Calculated properties

SrLa8Ir4 (C2/m) | r2SCAN | states at Fermi level with spin-orbit coupling: 0.84 per eV per atom
β-TeI (C2/m) | r²SCAN+rVV10 | mean Bader basin volume (Te): 32.7 Å³ | mean Bader basin volume (I): 44.8 Å³
CdHg<sub>2</sub>GeF<sub>6</sub> (C2/m) | r²SCAN+rVV10 | electrons per atom (filled shells, Ge 4p): 0.7 | band centre from the valence band top (filled shells, Ge 4p): -6.21 eV | electrons per atom (filled shells, F 2p): 5.6 | band centre from the valence band top (filled shells, F 2p): -4.38 eV
Co<sub>3</sub>ZnCa<sub>8</sub>Si<sub>8</sub>O<sub>28</sub> (P-4) | r²SCAN+U | electron mass (in the ab plane): 0.47 m_e | electron mass (along c): 0.55 m_e
Sn<sub>3</sub>Pd<sub>2</sub>RhSc<sub>3</sub> (P-62m) | r2SCAN | resistivity times mean free path along worst axis: 229 ×10⁻¹⁶ Ω m²
Cd<sub>8</sub>Sr<sub>3</sub>Ge<sub>4</sub> (I4/mmm) | r2SCAN | reflectance (450 nm): 56 % | reflectance (550 nm): 50 % | reflectance (633 nm): 47 % | reflectance (650 nm): 47 %
L21 AlCrCo<sub>2</sub> | r2SCAN | states at the Fermi level: 0.53 per eV per atom
OsNiNa2O6 (P21/c, monoclinic) | r2SCAN | mean spins with what they induce (Ni): 1.93 μB